Computed values

- orthorhombic lutetium nickel germanide Lu₃Ni₂Ge₃ in Cmcm, orthorhombic, structure optimized with r2SCAN, axes chosen so that c > b > a: r2SCAN with spin–orbit coupling mean Fermi velocity 4.47 ×10⁵ m/s
- Ru in P63/mmc, Sc on Ru's site at the I2 stacking fault on (0001): DFT-r2SCAN Bader charge of Sc (on the site nearest the fault plane) 1.53 e, distance from Sc to its nearest atom (on the site nearest the fault plane) 2.747 Å, Bader charge of Sc (far from the fault) 1.49 e, distance from Sc to its nearest atom (far from the fault) 2.701 Å, relaxation volume (far from the fault) 5.0 Å³